When ordered InP0.4As0.4Sb0.2 [Cm, monoclinic] is calculated with DFT-PBEsol, the elastic Debye temperature is 245.7 K.
When Li2Sr2PAs [P-6m2] is calculated with DFT-PBEsol, the elastic Debye temperature is 371.9 K.
When AuInPt2 [P4/mmm, tetragonal] is calculated with hybrid DFT (HSE06), the elastic Debye temperature is 256.9 K.
When Au3RbTe2 [P-3m1, trigonal] is calculated with optPBE-vdW (remark: doubtful: it relaxed to a cell whose proportions differ from the given one's by over 8%), the elastic Debye temperature is 81.18 K.
When Cs2PbS3SeTh [Pm, monoclinic] is calculated with DFT-PBEsol, the elastic Debye temperature is 194.4 K.
We ran GFN1-xTB (tight binding) on C3Ge2Si5 [I-4m2, tetragonal] and found that its elastic Debye temperature is 624.5 K.
When Fe2MnRu [I4/mmm, tetragonal] is calculated with DFT-PBEsol, the elastic Debye temperature is 602.3 K.
We ran HISS on Nb2RuAg [P4/mmm] and found that its elastic Debye temperature is 364.5 K.